Computed values

compound	space group	case	theory	remark	result
PdPtSbI	P3m1	-	PBE	-	calculated E$_{gap}$ 0.00 eV
Li$_2$ScInO$_4$	I$\bar{4}$m2	-	r2SCAN	without LO-TO splitting	maximum zone-center phonon frequency (no LO-TO splitting) 589 cm⁻¹
BiSb3Se3Te3	Pm	-	PBE+D3(BJ)	-	average interlayer distance d 9.706 Å
HfVS$_4$	P2/m	sheet, 1-layer	PBE	-	near-Fermi-level density of states (DOS, window half-width ≈ 0.2 eV) 0.413 states/eV per atom; near-E$_F$ spin polarization 92.41 %; maximum site-projected spin moment 1.300 μ_B
BeZn3S4	R3m	neutral Zn vacancy (site 2 of 3), 32-atom cell	r2SCAN	-	average outward displacement of the defect's nearest neighbors -0.071 Å; displacement d$_{max}$ of the most displaced host atom 0.083 Å
KCd4P3	R-3m	Ag substituting for Cd (3-fold site), under -3% of biaxial strain in the (0001) plane, 25% Ag	r²SCANh+D4	-	calculated energy gap between occupied and unoccupied states 0.000 eV
Hg$_3$S$_2$Se	Cm	-	HSE06	-	calculated E$_{gap}$ 0.16 eV
MnP-type palladium monosilicide	Pnma	Al-on-Si substitution, 1-in-16 replacement	PBEsol	-	near-Fermi-level density of states (DOS, window half-width ≈ 0.4 eV) 0.259 states/eV per atom
Fe$_2$CoMn$_2$	I4mm	neutral vacant Co site, pure-element reservoirs, 25-atom supercell	MACE-MPA-0 (machine-learned potential)	-	formation energy E$_f$ 1.52 eV
TiNbC$_2$	R$\bar{3}$m	B-on-C substitution, dopant: B, 12.5%	r2SCAN	-	length of lattice vector a 3.134 Å; lattice constant c 15.31 Å; average bond length at the dopant site (6 nearest neighbors) 2.232 Å; change in cell volume per atom 1.174 %
NbMoS$_2$Se$_2$	P$\bar{6}$m2	neutral Nb antisite on the Mo site, 24-atom supercell	r²SCAN+D3(BJ)	doubtful	near-Fermi-level density of states (DOS, window half-width ≈ 0.4 eV) 0.488 states/eV per atom
NbSSe	P$\bar{6}$m2	-	rev-vdW-DF2	doubtful	near-Fermi-level density of states (DOS, window half-width ≈ 0.4 eV) 0.704 states/eV per atom
AgInCl4	C2/m	-	revTPSS	-	calculated minimum direct band gap 2.008 eV
ordered CdS$_{0.6}$Se$_{0.4}$	R3m	In-on-Cd substitution (site 1 of 5), dopant: In, 20%	PBE	-	calculated energy gap between occupied and unoccupied states 0.000 eV
NbB	-	(001) film, about 8 Å thick, with Mo for the outermost Nb	LDA	-	WF 4.23 eV
rutile chromium(IV) oxide	P4$_2$/mnm	Fe-on-Cr substitution, dopant: Fe, 25%	RPBE	-	near-Fermi-level density of states (DOS, window half-width ≈ 0.4 eV) 0.527 states/eV per atom; near-E$_F$ spin polarization 7.29 %; total spin magnetic moment of the cell 7.864 μ_B; maximum site-projected spin moment 2.037 μ_B